Calculated properties

compound, space group, functional, remark, ΔH_f [eV/atom]
rhombohedral BeCd₂Zn₅S₈, R3m, DFT-HSE06, -, -0.90
Al4NAs2Sb, I-4, vdW-DF3-opt2, -, -0.49
orthorhombic ordered Cd₀.₅Zn₀.₅Se, Pmc2₁, SG4, -, -0.57
tetragonal MnAlSi, I4/mmm, PET-OMat-S (machine-learned potential), -, -0.31
monoclinic CsInS₂, C2/c, DFT-r2SCAN, -, -1.16
Eu2CuZn, R3m, optPBE-vdW, -, -0.21
tetragonal Pr₂Sn₂O₅S₂, I4/mmm, DFT-r2SCAN, -, -2.34
orthorhombic Mo₃Rh₅, Amm2, DFT-PBEsol, -, -0.24
monoclinic ordered Hf₀.₅Zr₀.₅PtS₄, C2/m, PET-OMat-S+D3(BJ) (machine-learned potential), -, -1.08
cubic Ca₆SnPbNF, F-43m, DFT (LDA), doubtful: it includes the strain energy of another functional's geometry, -1.44
orthorhombic YScGe₂, Amm2, DFT-HSE06, -, -0.92
tetragonal MgFeGa, I4mm, DFT (LDA), not the ground state, -0.02
cubic WRu₂Ga, Fm-3m, DFT-r2SCAN, -, -0.15
tetragonal Mg₃Ti₄Al, P4/mmm, DFT-r2SCAN, -, 0.10
orthorhombic ordered PdSi₀.₂₅Ge₀.₇₅, Pmm2, DFT (LDA), -, 0.44
Rb6Au4BrCl, I4/mmm, PBEsol+D3(BJ), -, -0.72